Simulation summary

CsAc(HF2)2F2 [C2/c] by r²SCAN+SOC → valence-band spin splitting Δ$_{v}$ 0.00 meV, linear spin-splitting coefficient for holes 0.00 eV Å, conduction-band spin splitting 0.00 meV, k-linear conduction-band spin-splitting coefficient 0.00 eV Å
BaOs$_{2}$O$_{6}$ [P$\bar{3}$1m] by r2SCAN meta-GGA → V/N 15.2 Å³ per atom
C$_{6}$H$_{12}$Cl$_{6}$N$_{8}$O$_{2}$P$_{6}$ [P$\bar{1}$] by r²SCAN+rVV10 → stiffness matrix element C$_{11}$ 24.3 GPa, stiffness matrix element C$_{12}$ 4.4 GPa, stiffness matrix element C$_{13}$ 12.0 GPa, stiffness matrix element C$_{22}$ 33.0 GPa, stiffness matrix element C$_{23}$ 1.2 GPa, stiffness matrix element C$_{33}$ 27.0 GPa
Na$_{2}$Mn$_{2}$(C$_{2}$O$_{4}$)$_{3}$·2H$_{2}$O [P2$_{1}$/c] by r²SCAN+U+rVV10 → effective mass of electrons along the crystallographic b axis 22 mₑ, effective electron mass at 10° to the c direction 41 mₑ